DFT results

Task: estimate the PBEsol, with HSE06's band energies result for InAl4Sb5 [I-4] (carriers: holes).
Answer: acoustic-phonon share of the inverse hole mobility 1/μ_h (nearest 5%) 25 % and HSE06 valence-band density-of-states mass 0.59 m0

Task: estimate the PBEsol, with HSE06's band energies result for WSe2 [R3m] (carriers: holes).
Answer: acoustic-phonon share of the inverse hole mobility 1/μ_h (nearest 5%) 60 % and HSE06 valence-band density-of-states mass 0.69 m0

Task: estimate the PBEsol, with HSE06's band energies result for zircon-type VTbO4.
Answer: acoustic-phonon share of the inverse hole mobility 1/μ_h (nearest 5%) 5 %, momentum relaxation time τ_m for holes 5 fs, c-axis hole mobility (tetragonal, trigonal or hexagonal crystal) 1 cm²/Vs, μ_p along the axis of maximum hole mobility, from full matrix elements 2 cm²/Vs, thermopower magnitude at a hole density of 10¹⁸ cm⁻³ from the same model 670 μV/K and HSE06 valence-band density-of-states mass 6.10 m0

Q: What does PBEsol, with HSE06's band energies give for TlYS2 [R-3m] (carriers: holes)?
A: The acoustic-phonon share of the inverse hole mobility 1/μ_h (nearest 5%) is 0.00 % and the HSE06 valence-band density-of-states mass is 0.39 m0.